Simulation summary

With r2SCAN-D4//PBE0-D3(BJ), we obtain for the gas-phase reaction SnCl2 + HF → SnFCl + HCl (remark: not checked against measurements) a reaction enthalpy at 298 K of 17.6 kJ mol⁻¹.
Calculations on the gas-phase reaction HN(CH3)2 + cyclo[OSiH2OSiH2OSiH2] → CH3N(CH3)SiH2OSiH2OSiH2OH (second reactant: a molecular model of a siloxane ring of three Si; surface modeled: silica) with CCSD(T)//ωB97X-D3(BJ) (remark: not checked against measurements) yield an enthalpy of activation at 298 K (singlet pathway, from separated reactants) of 83.9 kJ mol⁻¹.
With ωB97M-V/SMD//B3LYP-D4, we obtain for the aqueous cleavage of the Si-C bond of Si(OSiH3)3-CH3 (a cluster model of a low-k organosilicate) by water (helped by NH3) (3 further explicit waters, etchant at 1 mol/L, associative path) (remark: this method missed its lab check) a Gibbs free energy of activation ΔG‡ at 25 °C for the greatest climb from the reactants or any previously reached minimum of 169.9 kJ mol⁻¹, a decadic logarithm of the Eyring–Polanyi rate per bond in s⁻¹ at 25 °C with etchant at 1 mol dm⁻³ of -17.0 and a log10 of the bimolecular Eyring rate constant per bond (L mol⁻¹ s⁻¹, 25 °C, dilute limit) of -17.0.
With r2SCAN+rVV10//rev-vdW-DF2, we obtain for CH$_3$NH$_2$* → CH$_3$NH* + H* on Al/Co-terminated CoAl(110) (remark: the same calculation in rev-vdW-DF2 missed its lab check; the slab's lower magnetic state isn't used) a transition-state energy relative to the adsorbed reactant of 0.96 eV and an energy of the activated complex relative to the reactant in the gas phase of -0.33 eV.